Calculated properties

BiSbTe3, neutral tellurium antisite on the bismuth site in a sheet, 20-atom supercell, elemental reference states | LAK (remark: doubtful: it includes the strain energy of another functional's geometry) | formation energy 1.3 eV
Li2ClF [P4/mmm], (110) facet, 21.2-Å-thick slab | r2SCAN+D3(BJ) | electron affinity (EA) 0.7 eV
Sb4Se3Te3 [C2/m], (010) facet, 4.1-Å-thick slab | PBEsol+D3 | ionisation energy 4.8 eV
MgAuGa [P31m], copper incorporated on the gold sublattice (next to 6 Ga and 3 Mg), 1 out of 9 | LDA | D(E) averaged from about 0.4 eV below to about 0.4 eV above EF 0.286 states/eV per atom
BiSc3Se2S4, sheet | PBEsol0 | computed band-gap energy 3.1 eV
rock-salt HfN [Fm-3m], (001) surface, 11.3 Å film | PBE | average nearest-neighbour interatomic distance 2.228 angstrom | separation of the film's two opposite outermost atomic planes 9.248 angstrom | shortest interatomic distance 2.169 angstrom
HfO2 [P42/nmc], La substituting for Hf, under +0.75% of biaxial strain in the (001) plane, 1 in 8 | PBE | lattice parameter a 3.616 angstrom | c 5.463 angstrom | ⟨d⟩ from the doped site to its 4 NNs 2.405 angstrom | volume change per atom 4.790 %
WC-type NbN, phosphorus incorporated on the nitrogen sublattice, 1 out of 18 | PBEsol | D(E) averaged from about 0.4 eV below to about 0.4 eV above EF 0.143 states/eV per atom
SnSSe [P-3m1], 2D sheet, 2L | LDA | ionisation energy 6.2 eV
PbSnI6 [R3] | PBE+D3(BJ) (remark: without LO-TO splitting) | highest Γ-point phonon frequency 153 1/cm
HfAl [P-6m2], (11-20) surface, 7.7 Å film | PBEsol (remark: doubtful: it includes the strain energy of another functional's geometry) | E_surf 1.6 J m⁻²
SnGe2SeTe2 [P3m1], (11-20) facet, 8.4-Å-thick slab | LAK (remark: doubtful: it includes the strain energy of another functional's geometry) | E_surf 0.2 J m⁻²